Computed values

DFT-PBEsol predicts that tetragonal zirconium manganese boride (ZrMn2B2) (space group I4/mmm) (remark: without LO-TO splitting) has a top zone-centre optical mode of 578 cm⁻¹.

DFT-PBEsol predicts that ZrNb3C2N2 (space group P4/mmm) (remark: without LO-TO splitting) has a top zone-centre optical mode of 639 cm⁻¹.

PET-OMat-S (machine-learned potential) predicts that tetragonal lanthanum cobalt iridium germanide (LaCoIrGe2) (space group I-4m2) (remark: without LO-TO splitting) has a top zone-centre optical mode of 257 cm⁻¹.

SevenNet-l3i5 (machine-learned potential) predicts that V2PtNi8 (space group C2/m) (remark: without LO-TO splitting) has a top zone-centre optical mode of 265 cm⁻¹.